DFT results

* amorphous SrTiO3 with one added Mg atom, charge q = +2, EF − E_VBM = Eg/2, mean of the per-cell minimum-energy sites: r2SCAN meta-GGA (remark: not checked against measurements; a learned potential made the glass) solution energy (against bulk Mg) -3.38 eV, solution energy (against a free Mg atom) -5.09 eV
* cubic silver (Ag) in Fm-3m, #225, substitutional Co atom: r2SCAN meta-GGA (remark: not checked against measurements) solution energy (against bulk Co) 1.02 eV
* amorphous Ru46W28N26 with one added Mo atom, relaxation started from the biggest holes in the network, averaged over sites: r2SCAN meta-GGA (remark: not checked against measurements; a learned potential made the glass; an estimate, as the glass settled further at some sites) solution energy (against bulk Mo) 0.32 eV
* cubic TiRu in Pm-3m, #221, Zn replacing Ti: RPBE on r2SCAN geometries (remark: not checked against measurements; may not be converged with the cell's size) solution energy (against bulk Zn and bulk Ti) 0.87 eV
* hexagonal niobium disilicide (NbSi2) in P6222, #180, Ge replacing Nb, rich limits from the elemental reference phases or the onset of spontaneous vacancy formation, neglecting secondary compound phases: PBEsol on r2SCAN geometries (remark: not checked against measurements) solution energy (Nb-rich, Ge from bulk Ge) 4.69 eV, solution energy (Si-rich, Ge from bulk Ge) 2.72 eV
* orthorhombic titanium disilicide (TiSi2) in Cmcm, #63, C in an interstitial position, most stable site, C taken from diamond: r2SCAN+rVV10 on rescaled r2SCAN geometries (remark: not checked against measurements) solution energy (without zero-point energy) 2.47 eV
* RhSi in Pnma, V on Rh's site: r2SCAN meta-GGA (remark: not checked against measurements) solution energy (against bulk V and bulk Rh) 1.35 eV
* trigonal tantalum hemicarbide (Ta2C) in P-3m1, #164, V_C–O complex, relative to the defect-free crystal, O adjacent to 6 Ta, H2O as O source and H2 as by-product, pure C as reservoir for the removed C: r2SCAN+rVV10 on rescaled r2SCAN geometries (remark: not checked against measurements) solution energy (without zero-point energy) 1.22 eV, solution energy (with zero-point energy from r2SCAN) 0.99 eV
* cubic trimolybdenum silicide (Mo3Si) in Pm-3n, #223, Al replacing Si, rich limits from the elemental reference phases or the onset of spontaneous vacancy formation, neglecting secondary compound phases: RPBE on r2SCAN geometries (remark: not checked against measurements) solution energy (Mo-rich, Al from bulk Al) -0.99 eV, solution energy (Si-rich, Al from bulk Al) 0.24 eV
* trigonal Al3Ni2 in P-3m1, #164, Br in an interstitial position, energetically preferred kick-out site, Br on the Ni site with the Ni atom pushed off-lattice, Br coordinated by 7 Al, Br2 molecule as Br source: r2SCAN meta-GGA (remark: not checked against measurements; the lowest interstitial has a host atom off its site, which may take a high barrier to reach) solution energy (without zero-point energy) 3.38 eV, solution energy (with zero-point energy) 3.39 eV
* cubic zirconium nitride (ZrN) in Fm-3m, #225, V_N–B complex, relative to the defect-free crystal, B adjacent to 6 Zr, B2H6 as B source and H2 as by-product, pure N as reservoir for the removed N: PBEsol on rescaled r2SCAN geometries (remark: not checked against measurements) solution energy (without zero-point energy) 2.65 eV, solution energy (with zero-point energy from r2SCAN) 2.34 eV
* porous carbon-doped oxide (SiCOH) with a methyl-to-silicon ratio of 2:3 (Si27C18O45H54 supercell), one NO molecule, most favorable site in one cell, center to nearest glass atom 2.43 Å before insertion, shortest contact after insertion 2.72 Å for O–H: r2SCAN+rVV10 (remark: not checked against measurements; the glass is a bond-switching model; the search can miss sites where the gas takes an electron or reacts) solution energy (from the free gas, negative if bound) -0.23 eV, zero-point correction to the solution energy 0.02 eV
* cubic ruthenium monosilicide (RuSi) in Pm-3m, #221, Mo in an interstitial position: r2SCAN meta-GGA (remark: not checked against measurements; it pushes an atom of Ru off its site) solution energy (against bulk Mo) 7.90 eV
* IrSi in Pnma, interstitial Br, most stable site, Br taken from HBr with release of H2: RPBE on rescaled r2SCAN geometries (remark: not checked against measurements; the lowest interstitial has a host atom off its site, which may take a high barrier to reach; the small cell strains the interstitial, raising its energy) solution energy (without zero-point energy) 6.24 eV, solution energy (with zero-point energy from r2SCAN) 6.24 eV
* amorphous Si4O5N2 with one added Rh atom, charge q = +2, EF − E_VBM = Eg/2, mean of the per-cell minimum-energy sites: r2SCAN meta-GGA (remark: not checked against measurements; a learned potential made the glass) solution energy (against bulk Rh) 5.17 eV, solution energy (against a free Rh atom) -0.23 eV
* cubic trinickel silicide (Ni3Si) in Pm-3m, #221, V_Ni–Br complex, 11 Ni and 1 Si around Br, one Si hop giving V_Si + Si_Ni, vacancy E_f included, relative to Br in Br2(g) and removed Ni in its elemental phase: RPBE on rescaled r2SCAN geometries (remark: not checked against measurements) solution energy (without zero-point energy) 4.71 eV, solution energy (with zero-point energy from r2SCAN) 4.73 eV
* amorphous La2O3 with one added In atom, total cell charge 0, mean over cells of the lowest-energy site: PBEsol on r2SCAN geometries (remark: not checked against measurements; a learned potential made the glass; the glass settled further in some cells; charge or spin leaves the guest in some cells; this method may prefer other sites) solution energy (against bulk In) 0.64 eV, solution energy (against a free In atom) -2.08 eV
* amorphous Si4O5N2 with one added Ir atom, charge q = +3, EF − E_VBM = Eg/2, mean of the per-cell minimum-energy sites: PBEsol on r2SCAN geometries (remark: not checked against measurements; a learned potential made the glass) solution energy (against bulk Ir) 8.89 eV, solution energy (against a free Ir atom) 0.52 eV
* amorphous Si3N4 with one added Ag atom, charge q = -1, EF − E_VBM = Eg/2, mean of the per-cell minimum-energy sites: DD-PBE0 on r2SCAN geometries (remark: not checked against measurements; a learned potential made the glass; the guest binds to a flaw of the glass in some cells) solution energy (against a free Ag atom) -0.24 eV
* tetragonal dititanium nitride (Ti2N) in P42/mnm, #136, K replacing Ti: r2SCAN meta-GGA (remark: not checked against measurements) solution energy (against bulk K and bulk Ti) 6.81 eV
* tetragonal niobium trialuminide (NbAl3) in I4/mmm, #139, Be replacing Al, lowest-energy inequivalent site, rich limits bounded by the elemental phases or spontaneous vacancy formation, competing compounds not considered: RPBE on r2SCAN geometries (remark: not checked against measurements) solution energy (Nb-rich, Be from bulk Be) 0.11 eV, solution energy (Al-rich, Be from bulk Be) 0.66 eV
* TiB2 in P6/mmm, C trapped at a vacancy of B, C next to 3 B, including the vacancy's formation, C taken from diamond, removed B referred to the pure element: r2SCAN+rVV10 on rescaled r2SCAN geometries (remark: not checked against measurements) solution energy (without zero-point energy) 1.49 eV
* an extra In atom in amorphous In2O3, charge +3, Fermi level at mid-gap, mean over cells' lowest sites: r2SCAN+rVV10 on r2SCAN geometries (remark: not checked against measurements; a learned potential made the glass; the glass settled further in some cells) solution energy (against bulk In) -4.30 eV, solution energy (against a free In atom) -6.95 eV
* amorphous Hf2Si2O5N2 with one added Co atom, charge q = +1, EF − E_VBM = Eg/2, mean of the per-cell minimum-energy sites: r2SCAN meta-GGA (remark: not checked against measurements; a learned potential made the glass) solution energy (against bulk Co) 1.40 eV, solution energy (against a free Co atom) -3.23 eV